{"compound": "intermetallic LiPtCu", "space_group": "Imma", "method": "GGA-PBE", "mean density of states in a window of roughly ±0.2 eV centred on EF [states/eV per atom]": 0.388}
{"compound": "intermetallic Ru2Cu3", "space_group": "I4/mmm", "system": "using the Ru2Al3 cell parameters", "method": "GGA-PBE", "mean density of states in a window of roughly ±0.2 eV centred on EF [states/eV per atom]": 1.312, "isotropically averaged Drude plasma energy [eV]": 4.442, "ωp (basal plane) [eV]": 4.917, "ħω_p,c [eV]": 3.294, "(ρλ)_avg over directions [10⁻¹⁶ Ω m²]": 8.367, "in-plane ρλ product [10⁻¹⁶ Ω m²]": 6.939}
{"compound": "Sr2RuNbO6", "space_group": "P4/mmm", "system": "-2% uniaxial strain along [001]", "method": "GGA-PBEsol", "mean density of states in a window of roughly ±0.2 eV centred on EF [states/eV per atom]": 0.233, "spin polarisation in the vicinity of the Fermi level [%]": 14.94, "highest spin moment of any atom [Bohr magnetons]": 0.373, "strain-induced change in total energy [meV atom⁻¹]": 4.697, "σ_uniaxial (tensile > 0) [GPa]": -6.829}
{"compound": "ruthenium iron nickel silicide (RuFeNiSi6)", "space_group": "Imm2", "method": "RPBE", "mean density of states in a window of roughly ±0.2 eV centred on EF [states/eV per atom]": 0.419}
{"compound": "Sr2MnVO6", "space_group": "Fm-3m", "method": "TPSS", "remark": "doubtful", "mean density of states in a window of roughly ±0.2 eV centred on EF [states/eV per atom]": 0.189, "spin polarisation in the vicinity of the Fermi level [%]": -90.90, "highest spin moment of any atom [Bohr magnetons]": 2.255}
{"compound": "omega-phase niobium", "method": "GGA-PBE", "mean density of states in a window of roughly ±0.2 eV centred on EF [states/eV per atom]": 0.927, "average electron speed at the Fermi level [10⁵ m/s]": 4.641}
{"compound": "intermetallic MgHfNb2", "space_group": "Pmm2", "system": "pressurized to 8 GPa", "method": "SCAN", "mean density of states in a window of roughly ±0.2 eV centred on EF [states/eV per atom]": 1.002}
{"compound": "tin carbide (SnC6)", "space_group": "P6/mmm", "method": "r²SCAN", "mean density of states in a window of roughly ±0.2 eV centred on EF [states/eV per atom]": 0.236}
{"compound": "barium strontium ruthenium oxide (BaSrRu2O6)", "space_group": "Amm2", "system": "(100) biaxial strain, ε = +0.75%", "method": "GGA-PBE", "mean density of states in a window of roughly ±0.2 eV centred on EF [states/eV per atom]": 0.571, "spin polarisation in the vicinity of the Fermi level [%]": -6.51, "highest spin moment of any atom [Bohr magnetons]": 0.333, "strain-induced change in total energy [meV atom⁻¹]": 1.107, "mean in-plane normal stress in the tension-positive convention [GPa]": 2.045}
{"compound": "lanthanum bismuth iron oxide (La2BiFeO6)", "space_group": "P-6m2", "method": "RPBE", "mean density of states in a window of roughly ±0.2 eV centred on EF [states/eV per atom]": 0.259, "spin polarisation in the vicinity of the Fermi level [%]": 1.19, "highest spin moment of any atom [Bohr magnetons]": 3.870}
{"compound": "intermetallic BaAu5", "space_group": "P6/mmm", "system": "under uniaxial strain of +4.5% in the [1-100] direction", "method": "r²SCAN", "remark": "doubtful: the k-mesh, or the interpolation on it, may be too coarse", "mean density of states in a window of roughly ±0.2 eV centred on EF [states/eV per atom]": 0.413}
{"compound": "titanium niobium vanadium nitride (Ti2Nb2VN5)", "space_group": "I4mm", "system": "(100) biaxial strain, ε = +2%", "method": "SCAN", "mean density of states in a window of roughly ±0.2 eV centred on EF [states/eV per atom]": 0.499}